Computed values

| Crystal | Symmetry | System | Theory | Remark | Result |
|---|---|---|---|---|---|
| AlSrBa2O | P4/mmm | - | PBEsol | - | density of electronic states g(E) within roughly 0.4 eV on either side of the Fermi level 0.683 states/eV per atom; Voigt–Reuss–Hill shear modulus 22.11 GPa; VRH-averaged elastic modulus E 55.60 GPa; c11 64.25 GPa; c12 16.77 GPa; c13 29.24 GPa |
| BaMnAl3 | Pm-3m | neutral Ba-on-Al antisite, 40-atom cell | LDA | doubtful | density of electronic states g(E) within roughly 0.4 eV on either side of the Fermi level 0.426 states/eV per atom |
| NiAs-type CuSn | P63/mmc | - | r2SCAN | - | density of electronic states g(E) within roughly 0.4 eV on either side of the Fermi level 0.301 states/eV per atom |
| Hf2Nb2VC5 | R3m | - | r²SCAN+SOC | - | density of electronic states g(E) within roughly 0.4 eV on either side of the Fermi level 0.327 states/eV per atom |
| Sr2AgGa3Al4 | P-4m2 | Li substituting for Ag, 1 in 4 | r²SCAN+SOC | doubtful | density of electronic states g(E) within roughly 0.4 eV on either side of the Fermi level 0.247 states/eV per atom |
| Sn13Fe2 | P-1 | - | LDA | - | density of electronic states g(E) within roughly 0.4 eV on either side of the Fermi level 0.536 states/eV per atom |
| Al4NiLaGe2 | R-3m | neutral Ge vacancy (V(Ge)), 32-atom simulation cell | PBEsol | - | density of electronic states g(E) within roughly 0.4 eV on either side of the Fermi level 0.305 states/eV per atom |
| Ba3ScNb2O9 | P-3m1 | neutral Sc-on-Nb antisite, 45-atom cell | PBEsol | doubtful: the average over energy may be far from the value at the Fermi level itself, and can even change the other way | density of electronic states g(E) within roughly 0.4 eV on either side of the Fermi level 0.143 states/eV per atom |